First-principles data

Crystal, Space group, Theory, Remark, Enthalpy of mixing ΔH_mix from the I4/mcm end members Zr2Ni and Zr2Fe [meV per atom]
Zr8FeNi3, P422, LAK, doubtful: it includes the strain energy of another functional's geometry, 9.391